Computed values

| crystal | system | functional | remark | result |
|---|---|---|---|---|
| surface-bound NH on the (111) facet of copper | surface cell area 0.9 nm² | optB88-vdW//rev-vdW-DF2 | at best metastable in rev-vdW-DF2 | mean reaction energy per adsorbate for forming the adlayer from NH3(g) and H2(g), at 15.5 nm⁻² 2.23 eV |
| amorphous phase of In-Ga-Zn-O with 1:2:1 cation stoichiometry | Ga atom (bonded to 4 O; 3.88 Å from the defect) at an O vacancy holding two H (charge 0; as two H on metals; the missing O was bonded to 3 In; nearest metals In at 2.1 Å, In at 2.1 Å, In at 2.1 Å, Ga at 3.2 Å and Zn at 3.7 Å) | HSE06 on r2SCAN geometries | such values missed their lab check; a learned potential made the glass | ⁷¹Ga NMR quadrupolar coupling parameter C_Q 16.4 MHz |